Q: What does r2SCAN meta-GGA give for a Co_Ni center in Rh₇Ni₂ [P-31m] (sublattice concentration 1/6)?
A: The substitution energy is -0.05 eV.

Task: estimate the PBEsol+D3 result for BeCdPb₂As₄ [I-42m].
Answer: N(E) within ~0.4 eV of E_F 0.178 states/eV per atom

Task: estimate the HSE06 hybrid DFT result for a (110) slab of Hf₃Zr₂C₅ [I4/mmm] (6.9 Å thick).
Answer: N(E) within ~0.2 eV of E_F 0.102 states/eV per atom

Q: What does DFT-LDA give for a (110) slab of Au₄Ag₇Sb [C2/m] (11.2 Å thick) (remark: doubtful: it includes the strain energy of another functional's geometry)?
A: The surface energy per unit area is 1.46 J/m^2.

Task: estimate the DFT (PBEsol) result for BaSr₂ReO₆ [I4/m].
Answer: E_f -2.40 eV atom⁻¹

Task: estimate the HSEsol result for a (010) slab of WAg [Cmme] (8.9 Å thick).
Answer: WF 4.70 eV

Q: What does HSE06 hybrid DFT give for an Al_Ga center in Ga₂Se₂Te [I4₁md] (25% Al doping)?
A: The calculated widest DOS gap near the Fermi level E_F is 2.627 eV and the calculated occupied-unoccupied gap is 2.627 eV.

Task: estimate the HSE06 hybrid DFT result for a (110) slab of W₅Ir₄Ni [P4/mmm] (3.9 Å thick).
Answer: calculated band gap E_g 0.00 eV

Task: estimate the DFT-LDA result for Sc₂ZrAlC [P4/mmm].
Answer: cell volume per atom 17.4 Å3/atom

Task: estimate the DFT-LDA result for the (100) surface of LaIrRhSnP [P4/nmm] (8.2 Å film) (remark: doubtful: it includes the strain energy of another functional's geometry).
Answer: surface energy per unit area 1.33 J/m^2

Q: What does r2SCAN meta-GGA give for MgCd₂Se₃ [Imm2]?
A: The lattice parameter a is 4.299 Å, the length of lattice vector b is 12.87 Å and the unit-cell parameter c is 6.059 Å.

Q: What does PET-OMat-S (machine-learned potential) give for a neutral V_Mg center (site 2 of 2) in Mg₃Y₂Si₃N₈ [Pm] (32-atom cell, μ_i = μ_i(pure element))?
A: The defect formation enthalpy ΔH_f is 4.68 eV.

Q: What does r2SCAN+SOC give for a neutral Pt interstitial in Sc2Pt4ZnSi3 [P-4m2] (30-atom cell)?
A: The N(E) within ~0.4 eV of E_F is 0.515 states/eV per atom.

Task: estimate the HISS+SOC result for a (110) slab of SrAgBi [F-43m] (7.5 Å thick).
Answer: EA 3.19 eV

Q: What does HISS give for the (11-20) surface of CdZn3Se3Te [P3m1] (8.2 Å film)?
A: The calculated band gap E_g is 2.83 eV.

Task: estimate the HSE06 hybrid DFT result for Ca₂Mg₅As₃N₂ [I4/mmm].
Answer: N(E) within ~0.4 eV of E_F 0.420 states/eV per atom